Calculated properties

| Formula | System | Functional | Bader charge of the reacting Ru atom at the transition state [e] | Bader charge of the reacting C atom at the transition state [e] | Bader charge of the reacting H atom at the transition state [e] |
|---|---|---|---|---|---|
| bare (0001) face of ruthenium | reaction Hf(NMe2)4 → C8H23HfN4* + H* (by C-H scission; Hf(NMe2)4 = tetrakis(dimethylamido)hafnium) at a full inhibitor layer of butylamine (bound by BuNH2 → C4H10N* + ½ H2; 2.5 per nm²), less one molecule per cell,, slab cell with a surface area of 1.57 nm² | r2SCAN+rVV10 | 0.05 | 0.23 | -0.04 |